Simulation summary

- Mg4Cd2S5O (space group Cm): HSE06 (remark: doubtful: it includes the strain energy of another functional's geometry) formation energy referenced to the P3m1 phases of CdMg2O3 and CdMg2S3 44.81 meV per atom